Calculated properties

zinc-blende InP in F-43m, C on P's site next to C on P's site, charge +1, spin 1/2, about Cs symmetry, nucleus: In with 3 P at 2.56 to 2.63 Å and 1 In at 3.08 Å, 4.02 Å from the atom with the most spin; PBEsol on HSE06 geometries (remark: this charge is never the stable one; the isotropic part lacks core polarization); ¹¹⁵In isotropic hyperfine constant 384 MHz; anisotropic ¹¹⁵In hyperfine interaction constant b (A∥ = a + 2b) 19.8 MHz
Si2H6 adsorbed on the mixed cobalt/silicon-terminated (100) face of CoSi already covered with 3.4 CO species per square nanometer, simulation cell of 1.17 nm² in the surface plane; rev-vdW-DF2 (remark: it may split as it lands); shortest adsorbate-to-substrate Si–Co bond distance 2.32 Å; shortest adsorbate-to-substrate H–Co bond distance 1.52 Å; r_max(Si–H), adsorbate-internal bonds 1.83 Å; Si-Si bond length of the adsorbed species 2.43 Å
alpha-quartz SiO2 in P3221, Ga on Si's site next to P on Si's site, charge +1, spin 1/2, about C1 symmetry, nucleus: O with 1 Si at 1.60 Å and 1 Ga at 1.75 Å, 2.92 Å from the atom with the most spin; HSE06 (remark: HSE06, which gave the structure, may spread the hole too far); site-projected net spin of p character (PAW sphere) 0.056 electrons
monoclinic arsenic triselenide, Ag interstitial, under the most favourable growth conditions for the dopant, Δμ_Ag = -0.11 eV relative to the elemental phase; r²SCAN+rVV10 with HSE06 band edges (remark: a lower state may be missing; not checked against measurements); formation energy in the +1 charge state with the Fermi level at the valence band maximum -0.52 eV; formation energy in the -1 charge state with the Fermi level at the valence band maximum 2.78 eV; formation energy ΔEf with the Fermi level at the center of the bandgap 0.48 eV
amorphous InGaZnO_x (In/Ga/Zn molar ratio 1/2/1), Ga atom (neighbours O at 1.86, 1.89, 1.98 and 2.07 Å; H at 1.65 Å; nearest metal Zn at 3.01 Å; 1.65 Å from the defect) at an O vacancy with one H 3.3 Å away (charge -1; as H on metal; the missing O was bonded to 2 Ga and 1 Zn; the metals nearest to the vacant site are In at 1.5 Å, Ga at 1.8 Å, Zn at 2.1 Å, In at 3.2 Å and Ga at 3.3 Å); r²SCAN (remark: such values missed their lab check; a learned potential made the glass; metals trap two of the electrons, and in HSE06 such forms are almost never as stable as charge +1); nuclear quadrupole coupling constant C_Q of ⁷¹Ga -19.5 MHz; η (EFG) 0.63
the reaction Ru(C2H5)Cp(CO)2* → RuCp(CO)2* + C2H5* on Ru(10-15) precovered with 11.8 H per nm², 1.69 nm² cell; harmonic transition-state theory on RPBE//rev-vdW-DF2 (remark: may be too fast, as any rise to the separated fragments isn't counted; the reactant is unbound in this method, so this means little); log₁₀ of the forward rate constant kf (s⁻¹) at 200 °C 7.6; log₁₀ of the forward rate constant kf (s⁻¹) at 300 °C 8.4; log₁₀ of the forward rate constant kf (s⁻¹) at 400 °C 9.0
ZrC in Fm-3m, Mg migration by the vacancy mechanism, on Zr's site, paired with a vacancy of Zr; RPBE on r²SCAN geometries (remark: not checked against measurements; a lower path may be missing; activation energies built on it missed their lab check); 3D migration barrier 5.61 eV; energy of the highest solute–vacancy exchange transition state above the lowest-energy solute–vacancy pair 3.47 eV
AlN(0001) surface with three F atoms per four surface Al atoms, surface Al atom (bonded to 3 N, and to O of the adsorbate; 1.8 Å below the adsorbate-free surface's top heavy atom; one of 2 alike) beside intact adsorbed MoO2Cl2, adsorption density 1.00 nm⁻²; r²SCAN+rVV10 (remark: the slab has an unscreened polarization field; a bond of the surface opens); length of the shortest aluminum–nitrogen bond 1.85 Å; d_max(Al–N) 1.89 Å; distance from surface Al to the bonded O atom of the adsorbate 1.88 Å
amorphous In-Ga mixed oxide with a molar In-to-Ga ratio of 1:1, Ga atom (neighbours O at 1.95, 1.95, 1.97 and 1.97 Å; H at 1.55 Å; nearest metal In at 2.82 Å; 1.55 Å from the defect) at interstitial H (charge -1; as H on metal; nearest metals Ga at 1.5 Å, In at 2.0 Å, In at 2.8 Å, Ga at 3.1 Å and In at 3.5 Å); r²SCAN (remark: such values missed their lab check; a learned potential made the glass; usually not the lowest form at this charge); nuclear quadrupole coupling constant C_Q of ⁷¹Ga -30.1 MHz; η (EFG) 0.63
monoclinic zirconia in P21/c, O-site C complexed with Zr-site Mg, minimum-energy configuration at every charge state; HSE06 (remark: not checked against measurements); relaxation volume in charge state +2 with the Fermi level at the valence band maximum 1.3 Å³; relaxation volume ΔV_rel of the +2 charge state, Fermi energy at the conduction band edge 0.1 Å³; dE_f/dε_∥ ((001) biaxial strain, tension positive, charge state +2, EF = E_VBM) -6 meV/%; rate of change of formation energy with axial tensile strain, stress applied along [100] only, charge +2, electron chemical potential at the valence band maximum 5 meV/%
beta-silicon nitride, Si-site Sc, charge 0, spin 1/2, about Cs symmetry, nucleus: N with 3 Si at 1.75 to 1.77 Å, 2.83 Å from the atom with the most spin, mean of 2 alike; r²SCAN on HSE06 geometries (remark: in a test radical the isotropic part was over 25% off the all-electron value); isotropic ¹⁴N hfcc 9.41 MHz; dipolar hyperfine coupling T of ¹⁴N (A∥ = A_iso + 2T) 6.24 MHz
amorphous Ga-Zn mixed oxide with a molar Ga-to-Zn ratio of 1:1, O atom (neighbours Ga at 1.84 Å (which has 4 O), Zn at 1.90 Å (4 O), Zn at 1.92 Å (5 O)), quenched sample no. 4, free of defects; HSE06 ΔSCF on r²SCAN geometries (remark: not checked against measurements; a learned potential made the glass); O 1s XPS binding energy shift vs. the mean over O atoms in the defect-free film -0.04 eV
a-GeSe, one Ar atom, at one cell's bottleneck, in a ring of 8 Ge and 5 Se atoms, centred 1.97 Å from the nearest atom of the undisturbed glass, closest contact Ar to Se 2.93 Å; transition-state theory on r²SCAN+rVV10 (remark: not checked against measurements; a learned potential made the glass; the top is approximate, as no saddle converged; uncertain by an order of magnitude or more; a real film may be far more permeable); log_10 of the 25 °C dilute-gas permeability through that cell, expressed in mol s⁻¹ m⁻¹ Pa⁻¹ -40.1; log_10 of the 200 °C dilute-gas permeability through that cell, expressed in mol s⁻¹ m⁻¹ Pa⁻¹ -30.4; log_10 of the 400 °C dilute-gas permeability through that cell, expressed in mol s⁻¹ m⁻¹ Pa⁻¹ -25.5
sinoite (disilicon dinitride oxide), Si-site Al complexed with O on the N site, charge +1, spin 1/2, about C1 symmetry, nucleus: Al with 2 O at 1.67 to 1.85 Å and 2 N at 1.78 to 1.90 Å, part of the defect, 1.9 Å from the atom with the most spin; PBEsol on HSE06 geometries; quadrupole coupling constant CQ(²⁷Al) -13.1 MHz; local spin population from Voronoi analysis -0.003 electrons
hafnon (hafnium silicate), Hf-site vanadium, charge -2, spin 3/2, about C2v symmetry, nucleus: O with 1 Si at 1.60 Å, 1 Hf at 2.16 Å and 1 V at 2.22 Å, 2.22 Å from the atom with the most spin, mean of 2 alike; HSE06; site-projected net spin of p character (PAW sphere) 0.002 electrons
amorphous Ta60Al15C25, melt-quenched; PBEsol (remark: a learned potential made the glass); g(EF) 0.50 states/(eV atom)
cubic diamond (carbon), substitutional Mo atom, charge -1, spin 1/2, about D2d symmetry, nucleus: Mo with 12 C at 1.86 to 2.59 Å, part of the defect and with the most spin; r²SCAN on HSE06 geometries (remark: not checked against measurements); ⁹⁵Mo nuclear quadrupole coupling constant -4.59 MHz
amorphous InGaZnO_x (In/Ga/Zn molar ratio 3/2/1), O atom (bonded to 1 In and 2 Ga; 3.01 Å from the defect) at an O vacancy (charge 0; the missing O was bonded to 1 In, 2 Ga and 1 Zn; nearest metals In at 1.6 Å, Ga at 1.6 Å, Ga at 2.7 Å, Zn at 3.1 Å and Ga at 3.2 Å); r²SCAN (remark: such values missed their lab check; a learned potential made the glass; the structure isn't a minimum in HSE06); C_Q(¹⁷O) -3.53 MHz; η (EFG) 0.84
reaction WH2Cp2(g) + 26 O3(g) → W(s) + 10 CO2(g) + 26 O2(g) + 6 H2O(g); r²SCAN+rVV10//rev-vdW-DF2 (remark: this method missed its lab check, putting depositions too far uphill); electronic contribution to the reaction energy -101.88 eV; Gibbs free energy of reaction at 200 °C and 1 bar partial pressure of each gas -111.67 eV; Gibbs free energy of reaction at 300 °C and 1 bar partial pressure of each gas -113.85 eV; Gibbs free energy of reaction at 400 °C and 1 bar partial pressure of each gas -115.97 eV
amorphous In-Ga-Zn oxide (In:Ga:Zn = 5:1:3), O atom (bonded to 1 In, 1 Ga and 2 Zn; 3.64 Å from the defect) at an O vacancy holding one H (charge +1; as H on metal; the missing O was bonded to 3 In and 1 Zn; nearest metals Zn at 1.9 Å, In at 2.1 Å, In at 2.2 Å, In at 2.8 Å and Zn at 3.0 Å); LAK on r²SCAN geometries (remark: such values missed their lab check; a learned potential made the glass); C_Q(¹⁷O) 2.14 MHz
near-interface Si vacancy in Si3N4/Si(111), 4.6 Å inside the Si as measured from interface 1, site with 4 bonds to Si, EF = 0 (VBM of Si), relative to elemental Si; r²SCAN (remark: one site in one model; a nearby site is lower; a lower state of another sort isn't counted; not converged with the cell's size; not checked against measurements); defect formation energy in charge state -2 5.21 eV
addition reaction WOCl4 + HBr → W(OH)BrCl4 in the gas phase; ωB97X-D3(BJ); r(H···Br) in the product (cleaved bond) 2.76 Å; product Mayer bond order for the broken hydrogen–bromine bond 0.00; W-Br distance in the product (new bond) 2.49 Å; product Mayer bond order for the newly created W–Br bond 1.00; H-O distance in the product (new bond) 0.97 Å; product Mayer bond order for the newly created H–O bond 0.91
cobalt (Co) in Fm-3m, densely packed step exposing a triangular microfacet (step B) on the (111) facet, obtained from the unreconstructed stepped (775) surface with single-layer steps and 13.4 Å terraces; PBEsol (remark: such dipoles came out smaller than the few measured ones); step-induced dipole moment μ per edge repeat (μ > 0 lowers the work function) 0.227 D
I-doped wurtzite CdSe (P6₃mc) with I on 2.78% of the Se sites (4.9×10²⁰ cm⁻³), periodically repeated neutral impurity, at the pure host's r2SCAN+rVV10 lattice constants, SOC not included; LAK on r²SCAN geometries (remark: not checked against measurements); Fermi level position above the conduction band edge of the undoped host in the rigid-band approximation (RBA) at the same electron count 1.016 eV; D(EF) for rigid bands of the pure host at matched electron density 1.1e+21 per eV per cm³
bare, unpassivated (001) surface of the monoclinic polymorph of HfO2, C atom (bonded to 3 H and Si; one of 3 alike) of intact adsorbed SiMe4, adsorption density 0.95 nm⁻²; r²SCAN+rVV10 (remark: the surface is metastable, as it has a lower form); d(C–H) 1.09 Å; d(C–Si) 1.87 Å; z coordinate relative to the highest non-hydrogen atom of the slab without adsorbate 3.6 Å
amorphous In-Ga-Zn oxide (In:Ga:Zn = 2:3:1), Ga atom (bonded to 4 O; 3.00 Å from the defect) at an O vacancy holding one H (charge +1; as H on metal; the missing O was bonded to 1 In, 2 Ga and 1 Zn; nearest metals Ga at 1.8 Å, Zn at 2.2 Å, In at 2.4 Å, Ga at 3.1 Å and Zn at 3.5 Å); HSE06 on r²SCAN geometries (remark: such values missed their lab check; a learned potential made the glass; includes a lasting rearrangement of the glass; the sign means little, as η is near 1); nuclear quadrupole coupling constant C_Q of ⁷¹Ga -22.1 MHz
amorphous In-Zn mixed oxide with a molar In-to-Zn ratio of 1:5, O atom (neighbours Zn at 1.95 Å (which has 4 O), Zn at 2.02 Å (5 O), Zn at 2.06 Å (5 O), In at 2.29 Å (4 O); 2.26 Å from the defect) at an O vacancy with one H 4.0 Å away (charge -1; as H on metal; the missing O was bonded to 4 Zn; the metals nearest to the vacant site are In at 1.9 Å, Zn at 2.0 Å, Zn at 2.0 Å, Zn at 2.0 Å and In at 3.2 Å); LAK ΔSCF on r²SCAN geometries (remark: not checked against measurements; a learned potential made the glass; it may ionize in a larger cell; metals trap two of the electrons, and in HSE06 such forms are almost never as stable as charge +1; without the cell's charged background, about 0.2 eV higher per unit of positive charge); O 1s XPS binding energy shift vs. the mean over O atoms in the defect-free film -0.80 eV
aqueous conversion of [Sr(C2O4)(OH)(H2O)5]⁻ (distorted dodecahedral, singlet, ligand bound by 2 carboxyl O) to [Sr(C2O4)(OH)(H2O)6]⁻ (square antiprismatic, singlet, ligand bound by 1 carboxyl O), balanced by liquid water; ligand, in any protonation state: oxalate; PBE0-D3(BJ)/SMD//B3LYP-D4 with no outer waters (remark: not checked against measurements); change in standard Gibbs free energy at 25 °C 7.0 kJ mol⁻¹
La/V co-doped tetragonal ZrO2 (P42/nmc) with 3.12% La and 3.12% V on the cation sites, 0 GPa, Zr30LaVO64 quasirandom supercell, single configuration; r²SCAN (remark: not checked against measurements); calculated band gap (counting any defect levels) 2.97 eV
gaseous TaF4(NiPr2), name: (diisopropylamido)tetrafluorotantalum; binary-encounter-Bethe (BEB) theory on Hartree-Fock orbitals with an ωB97M-V threshold (remark: not checked against measurements); total electron-impact ionization cross section at 70 eV 22.3 Å²; total electron-impact ionization cross section at 100 eV 22.9 Å²; total electron-impact ionization cross section at 200 eV 19.5 Å²; total electron-impact ionization cross section at 500 eV 12.1 Å²; total electron-impact ionization cross section at 1000 eV 7.53 Å²
reaction Ti(N(CH3)2)2Cl2* → Ti(N(CH3)2)2Cl* + Cl* on Al-terminated Al3Ti(110) precovered with 8.6 Cl per nm², simulation cell of 1.4 nm² in the surface plane; RPBE//rev-vdW-DF2 (remark: the surface itself rearranges; the layer rearranges into a higher form than its reference, and a lower one may exist; may include a further rebuilding of the surface; the layer is metastable; only an estimate, as no saddle converged); transition-state level on the energy profile, with the gas-phase reactant as zero 2.26 eV
silicon dangling bond backed by one germanium, one oxygen and one silicon atom near the interface of HfO2/SiO2 on Si0.5Ge0.5(001) strained to the silicon lattice, 0.7 Å into the Si0.5Ge0.5 from interface 1, the upper (001) face of Si0.5Ge0.5 against SiO2, total charge 0, reaction: Si• + HCl → Si-Cl + H; HISS (remark: one path at one site in one model; not checked against measurements); reaction energy at infinite separation of reactants and products 0.62 eV